Computed values

## rhombohedral RbPaS3 [R-3]
HSEsol results
magnetic moment per atom: 0.00 Bohr magnetons per atom

## triclinic Ge3MoO6 [P-1]
r2SCAN+U results
calculated min. direct gap: 2.94 eV